Computed values

α-cristobalite SiO2(101) with a single-silanol surface concentration of 4.9 × 10¹⁴ cm⁻², reaction Y-O-H* + TiCl4 → Y-O-TiCl3* + HCl (next cycle's ligand exchange; following O-H* + YCp3 → O-Y(C5H5)2* + CpH and then O-Y(C5H5)2* + H2O → O-Y(C5H5)(OH)* + CpH and then O-Y(C5H5)(OH)* + H2O → O-Y(OH)2* + CpH; the grafted Y is bonded to three O and one OH of the surface), 1.63 nm² cell | r²SCAN+rVV10 (remark: a surface group had already gained or lost an atom, unlike in the equation; the starting fragment isn't quite the equation's; so low a frequency is only rough) | lower limit for the imaginary reaction-coordinate frequency of the activated complex 116 cm⁻¹